| Formula | Symmetry | Case | Method | Result |
|---|---|---|---|---|
| La2SrS2F4 | I4/mmm, no. 139 | under biaxial strain of +1% in the (001) plane, other dimensions fixed | DFT (PBEsol) | min. optical phonon freq. at Γ (imag. as negative) 70.44 cm^-1 |
| ZnAu2Sc2Ag3 | P-4m2, no. 115 | - | hybrid DFT (HSE06) | average volume per atom 18.0 Å^3/atom |
| Bi2CaO6 | P-31m, no. 162 | - | MACE-MPA-0 (machine-learned potential) | ΔEf -1.51 eV/atom |
| Cd2Zn | Fm-3m, no. 225 | - | DFT (PBEsol) | direction-averaged ρλ 8.756 10⁻¹⁶ Ω m²; Poisson's ratio (Voigt–Reuss–Hill average) 0.369; isotropic aggregate VP 3.217 km s⁻¹; S-wave velocity of the polycrystalline material 1.466 km s⁻¹; elastic-constant Debye temperature TD 178.8 K |
| Hg3La2Sr | P4/mmm, no. 123 | sheared by +1.5% between the [100] and [001] axes | DFT (r2SCAN) | min. optical phonon freq. at Γ (imag. as negative) 39.00 cm^-1 |
| MgIn2Te4 (magnesium indium telluride) | P-42m, no. 111 | - | hybrid DFT (HSE06) | average electron effective mass 0.15 m_0 |
| SnGeSiN4 | Imma, no. 74 | - | PET-OMat-S (machine-learned potential) | ΔEf -0.10 eV/atom |
| RbC2N2Br | C2/m, no. 12 | under biaxial strain of -2.25% in the (001) plane, other dimensions fixed | hybrid DFT (HSE06) | calculated electronic band gap 6.71 eV |
| Cs2K2Cd4AsP3 | Cm | at 0.5 GPa | CAM-B3LYP | average volume per atom 30.8 Å^3/atom |
| TaMo2TiSi4 | Pmm2, no. 25 | uniaxial strain ε = +1.5% along [010] | DFT (PBEsol) | average volume per atom 14.7 Å^3/atom |
| SnCa2S3 | P-3m1, no. 164 | - | DFT (r2SCAN) | calculated minimum vertical band gap 1.981 eV |
| Mg2CuGaS4 | I-42m | - | PET-OMAD-S (machine-learned potential) | ΔEf -1.00 eV/atom |